Calculated properties

ZnCdC2O6 [R-3] | PBE | theoretical energy band gap: 3.3 eV